Simulation summary

formula; space group; functional; average volume per atom [Å^3/atom]
Mg4SrY3; P4/mmm, no. 123; HISS; 30.0
Mo3Nb4Ni2; P-3m1, no. 164; DFT-PBEsol; 15.3